Computed values

formula; symmetry; system; theory; remark; result
MFM capacitor at 0 V (ferroelectric: tetragonal P4mm PbTiO3 (001), both electrodes: Fe (001)); -; 17 cation planes thick, ending in PbO, bcc Fe strained to fit the film, abrupt single-domain model, at the interface that the polarization points toward; r2SCAN+rVV10; not checked against measurements; "d(outermost film cations–first electrode plane) 2.29 Å; rumpling of the electrode's first atomic plane 0.54 Å; net Bader charge on the half of the electrode adjacent to the interface 0.86 e/nm²; mean magnetic moment in the electrode's first plane 2.89 μB; average Bader charge of the film's outermost O atoms -1.22 e; maximum vertical offset Δz of the film's O from its outermost cations (positive toward the electrode) -0.19 Å"
Si(111), with one Br on each top Si atom; -; etch step (*Si)3SiBr + MeOH(g) → (*Si)3Si(OCH3) + HBr(g) (MeOH replacing Br), 1.15 nm² cell; HSE06-D3(BJ)//r2SCAN+rVV10; its k-points omit Γ, so the gap may be too wide; lowest unoccupied orbital energy ε_LUMO of the slab relative to E_vac (post-step, any volatile product removed) -4.06 eV
aqueous [Cd(C2H7NO)(OH)(H2O)4]⁺; -; "octahedral, singlet, ligand bound by 1 amine N, protonated at alcohol O; ligand, in any protonation state: ethanolamine"; B3LYP-D4/C-PCM with no outer waters; -; "distance from the most positive H to its bonded O atom 0.971 Å; ZPVE 547.9 kJ mol⁻¹; CN(Cd) 6"
amorphous In3GaZn2O8 with an amorphous HfO2 overlayer; -; "Zn atom (bonded to 4 O at 1.90 to 2.12 Å; 2.1 Å from the defect's centre; 5.5 Å into the amorphous In3GaZn2O8 from the interface) at an O vacancy (charge +2; 4.0 Å into the amorphous In3GaZn2O8 from the interface) in a stack"; PBEsol ΔSCF on HSE06 geometries; "atoms' shifts narrowly missed their lab check; one small model of the interface; atoms move off their sites; the defect has rebonded away from its first site"; "Zn 2p core-level shift relative to the same atom in the defect-free structure 0.73 eV; ΔEB^initial(Zn 2p) vs. the same atom without the defect 0.82 eV; Zn 2p chemical shift due to final-state effects, relative to the same atom in the defect-free system -0.09 eV"
encounter complex for gas-phase conversion of SnH3(CH3) and BH3 into SnH4 and BH2CH3 by ligand exchange; -; singlet; ωB97X-D3(BJ); -; "S − S(separated reactants) at 298 K and 1 bar -120.6 J/(mol K); r_Sn–B (extra reactant–reactant bond) 2.45 Å; Mayer bond order of the additional Sn–B bond between the two reactants 0.33; r_H–B (extra reactant–reactant bond) 1.23 Å; Mayer bond order of the additional H–B bond between the two reactants 0.79; net Hirshfeld charge on the first reactant moiety 0.26 e"
wurtzite GaN; #186; complex formed by an In-for-Ga substitution and a missing Ga atom, charge 0, spin 3/2, about Cs symmetry, nucleus: Ga with 4 N at 1.92 to 1.94 Å, 1.94 Å from the atom with the most spin, mean of 2 alike; r2SCAN on HSE06 geometries; -; "⁶⁹Ga nuclear quadrupole coupling eQV_zz/h 11.7 MHz; atomic spin population (Voronoi partitioning) -0.006 electrons"
the reaction MoBr4* → MoBr3* + Br* on Si-terminated Mo3Si(110) precovered with 5.9 I per nm²; -; 1.35 nm² cell; rev-vdW-DF2; "this method missed its lab check on clean surfaces' barriers; any barrier to entering the layer is left out"; TS energy vs. gas-phase reactant 0.13 eV
fluorinated monoclinic ZrO2(-111), with 18.0 F per nm²; -; "reaction ZrCl* + 3 F* → Zr vacancy + ZrF3Cl(g) at a top Zr atom (originally bonded to 6 F; already out on the surface, 6.4 Å from its lattice site), in a rebuilt form of the surface, 1.33 nm² cell"; HSE06-D3(BJ)//r2SCAN+rVV10; "not checked against measurements; the surface has many rebuilt forms, and lower ones may exist; the surface is metastable, as it has a lower form"; energy to desorb the etch product 2.46 eV
beta-Ga2O3; #12; complex formed by a Mg-for-Ga substitution and a Si-for-Ga substitution, in its lowest form at each charge; HSE06; "the supercell may bias an open shell's anisotropy; not checked against measurements"; "lowest of the three principal elastic dipole components, charge +1, Fermi level pinned to the VBM (positive = lattice dilation) -3.2 eV; intermediate principal component of the defect elastic dipole in charge state +1, Fermi energy at the valence-band maximum, positive for a defect that expands the host -1.0 eV; P_max(q = +1, EF = E_VBM), largest eigenvalue of the elastic dipole tensor (positive = expansion) 1.9 eV"
bromellite (BeO); -; Pb-for-Be substitution, in the growth that favours it most, with chemical potentials relative to the elements of 0 eV for Pb and -3.46 eV for Be; r2SCAN with HSE06 band edges; "not converged with the cell's size; not checked against measurements"; "energy of formation for net charge +1 with the electron chemical potential at the VBM 3.13 eV; energy of formation for net charge 0 with the electron chemical potential at the VBM 6.90 eV; energy of formation for net charge -1 with the electron chemical potential at the VBM 14.97 eV; energy of formation for net charge -2 with the electron chemical potential at the VBM 23.36 eV; defect formation energy at mid-gap 6.90 eV"
hydroxylated m-HfO2(-111) with 2.3 terminal and 2.3 bridging OH groups per nm²; -; "band of the antisymmetric Hf-O stretch of O bonded to three Hf and Mo (mixed with the Mo-O stretch of O bonded to three Hf and Mo; the highest in wavenumber of 3 such; one mode per cell) at the reacting site after the step O-MoF5* + H2O → O-MoF4(OH)* + HF (earlier: MoF6 binds at O-H and loses F as HF), 1.3 nm² cell"; rev-vdW-DF2; "other bonds also changed, which the equation doesn't show; the product may have lower forms"; avg. bond length (stretching bonds) 2.268 Å
gaseous Se(OMe)2; -; name: dimethoxoselenium; binary-encounter-Bethe (BEB) theory on G0W0 levels//ωB97X-D3(BJ); this method missed its lab check; total electron-impact ionization cross section at the peak 13.7 Å²
zircon (ZrSiO4); -; complex formed by an Al-for-Si substitution and a missing O atom, in its lowest form at each charge; r2SCAN; not checked against measurements; relaxation volume in charge state 0 1.7 Å3
5-atom Ag nanocluster on Mo(110) with O occupying threefold hollows in a (2×1) superstructure at 50% of a monolayer; -; lowest form found, unreacted with the surface; RPBE; "the same calculation in r2SCAN+rVV10 missed its lab check; a larger cell may hold a lower, longer shape; a cluster changed between flat and heaped in this method; the flat form isn't level"; "cluster binding energy per atom vs. separated adatoms on the surface (positive = bound) 0.10 eV; energy required to detach a single atom from the cluster onto the bare surface as an isolated adatom 0.17 eV; formation energy per atom with respect to bulk metal 0.42 eV; average binding energy per atom of the supported cluster, free-atom reference (positive = bound) 1.60 eV"
non-crystalline In–Ga–Zn oxide with [In]:[Ga]:[Zn] = 1:2:1; -; Zn atom (bonded to 5 O at 2.02 to 2.20 Å), defect-free, quenched sample 6; r2SCAN; "such values missed their lab check; a learned potential made the glass; the sign means little, as η is near 1"; "C_Q(⁶⁷Zn) 8.4 MHz; electric field gradient asymmetry parameter 0.92"
an N dangling bond (backed by three Ga) with Se in place of the N near the interface of SiO2 on the polar faces of GaN; -; 1.1 Å into the GaN from interface 2, the N face, (000-1), of GaN against SiO2; HISS; "one site in one model; its depth differs with its charge; the same calculation in HSE06 missed its lab check"; (+2/+1) charge transition level above the VBM of GaN 0.39 eV